Calculated properties

CrN2Zn(0 1 0) surface (Pna21), CrN2Zn termination above CrN2Zn and N
functional: r2SCAN
sphere-integrated magnetic moment of the topmost chromium atoms: 1.70 μ_B

ClGdMoO4(0 0 1) surface (C2/m), O termination above Mo
functional: r2SCAN
sphere-integrated magnetic moment of the topmost gadolinium atoms: 6.87 μ_B

Ti3Mn2Cu (P4/mmm), (101) surface, ending in TiMn over TiCu
functional: r2SCAN
sphere-integrated magnetic moment of the topmost manganese atoms: 3.98 μ_B
sphere-integrated magnetic moment of the topmost titanium atoms: 1.15 μ_B

Heusler AlCo2Nb(1 0 0) surface, a half-occupied layer of Co termination above NbAl
functional: r2SCAN
sphere-integrated magnetic moment of the topmost cobalt atoms: 0.96 μ_B

layered perovskite distrontium iridium tetroxide(1 0 3) surface, SrO (out of Sr2IrO2) termination above O, SrIrO (out of Sr2IrO2), O, O, Sr2IrO2, O, O, Sr2IrO2 and O
functional: r2SCAN
sphere-integrated magnetic moment of the topmost iridium atoms: 0.50 μ_B

LaMnOSb(1 1 0) surface (P4/nmm), a half-occupied layer of MnO termination above LaSb
functional: r2SCAN
sphere-integrated magnetic moment of the topmost manganese atoms: 4.27 μ_B

CrNbN (P4/nmm), (111) surface, ending in NbN over Cr
functional: r2SCAN
sphere-integrated magnetic moment of the topmost chromium atoms: 2.21 μ_B

Co2FeGa (Fm-3m), (110) surface, ending in Co2FeGa over Co2FeGa
functional: r2SCAN
sphere-integrated magnetic moment of the topmost iron atoms: 3.04 μ_B
sphere-integrated magnetic moment of the topmost cobalt atoms: 1.65 μ_B

Ba2CuO6W(1 1 2) surface (I4/mmm), a half-occupied layer of O termination above O and Ba2CuWO2
functional: r2SCAN
sphere-integrated magnetic moment of the topmost copper atoms: 0.62 μ_B

Ag2CrO2(10-10) surface (P-3m1), AgO termination above Cr
functional: r2SCAN
sphere-integrated magnetic moment of the topmost chromium atoms: 2.17 μ_B

AlCrSe3(0 1 0) surface (Cmc21), Se termination above Se and Al
functional: r2SCAN+rVV10
sphere-integrated magnetic moment of the topmost chromium atoms: 2.93 μ_B

LaCrO3 (R-3c), (10-11) surface, ending in half a plane of LaO over O
functional: r2SCAN+U
sphere-integrated magnetic moment of the topmost chromium atoms: 2.21 μ_B

orthorhombic samarium nickelate(1 0 0) surface, 2 O termination above Sm
functional: r2SCAN
remark: 4f moments left out
sphere-integrated magnetic moment of the topmost nickel atoms: 0.83 μ_B

copper hydroxide fluoride(1 1 -1) surface (P21/c), F termination above Cu
functional: r2SCAN+rVV10
sphere-integrated magnetic moment of the topmost copper atoms: 0.69 μ_B

CaCrO8P2(1 0 0) surface (C2/m), O termination above O
functional: r2SCAN
sphere-integrated magnetic moment of the topmost chromium atoms: 2.23 μ_B

In4IrSc5(1 0 5) surface (P4/mmm), Sc termination above Sc3IrIn4
functional: r2SCAN
sphere-integrated magnetic moment of the topmost scandium atoms: 0.00 μ_B

beta-Mn2V2O7 (C2/m), (010) surface, ending in Mn over 2 O
functional: r2SCAN+U
sphere-integrated magnetic moment of the topmost manganese atoms: 3.97 μ_B

GaGd(1 1 0) surface (Cmcm), Gd termination above Ga
functional: r2SCAN
sphere-integrated magnetic moment of the topmost gadolinium atoms: 7.30 μ_B

nickel(II) tungstate(1 1 0) surface (P2/c), O termination above O
functional: r2SCAN+U
sphere-integrated magnetic moment of the topmost nickel atoms: 1.64 μ_B

AlO8RuSr4(0 1 0) surface (Cmmm), 2 O termination above 2 Sr
functional: r2SCAN
sphere-integrated magnetic moment of the topmost ruthenium atoms: 1.49 μ_B

delafossite silver ferrite(01-12) surface (R-3m), O termination above AgFe
functional: r2SCAN+U
sphere-integrated magnetic moment of the topmost iron atoms: 3.84 μ_B

C12H12Cl4Cu2N6(1 1 0) surface (C2/c), H termination above H (out of CH2), N, H, CH (out of CH2), C and 2 C
functional: r2SCAN+rVV10
sphere-integrated magnetic moment of the topmost copper atoms: 0.57 μ_B

Co2P-type FeMnP(1 0 1) surface, MnP termination above Mn
functional: r2SCAN
sphere-integrated magnetic moment of the topmost manganese atoms: 3.65 μ_B
sphere-integrated magnetic moment of the topmost iron atoms: 2.21 μ_B

Fe5NiO8(0001) surface (R-3m), a half-occupied layer of Ni termination above Fe
functional: r2SCAN
sphere-integrated magnetic moment of the topmost nickel atoms: 1.39 μ_B
sphere-integrated magnetic moment of the topmost iron atoms: 2.97 μ_B

Te3Ti2(1 0 -1) surface (P21/m), Te termination above Te and TiTe
functional: r2SCAN+rVV10
sphere-integrated magnetic moment of the topmost titanium atoms: 0.81 μ_B

Ba2Cu(OH)6 (P21/c), (10-1) surface, ending in H over O
functional: r2SCAN
sphere-integrated magnetic moment of the topmost copper atoms: 0.66 μ_B

CaIr2O6(10-11) surface (P-31m), O termination above O and Ir
functional: r2SCAN
sphere-integrated magnetic moment of the topmost iridium atoms: 0.49 μ_B

Al2Mn(0 1 0) surface (Cmcm), Al termination above Mn
functional: r2SCAN
sphere-integrated magnetic moment of the topmost manganese atoms: 3.34 μ_B

Eu3Cu2Zn2P4 (P-3m1), (10-10) surface, ending in half a plane of Eu over CuZnP2
functional: r2SCAN
sphere-integrated magnetic moment of the topmost europium atoms: 6.86 μ_B

B2Mg3MnO8(1 1 1) surface (C2/m), O termination above a half-occupied layer of Mg2B2, O, O, O and MgMn
functional: r2SCAN+U
sphere-integrated magnetic moment of the topmost manganese atoms: 2.62 μ_B

AgCu3F6(2 0 1) surface (C2/m), 3 F termination above AgCu3
functional: r2SCAN
sphere-integrated magnetic moment of the topmost copper atoms: 0.55 μ_B

Al2IrO6 (P42/mnm), (100) surface, ending in O (out of 3 O) over 2 O (out of 3 O) and Al2Ir
functional: r2SCAN
sphere-integrated magnetic moment of the topmost iridium atoms: 0.00 μ_B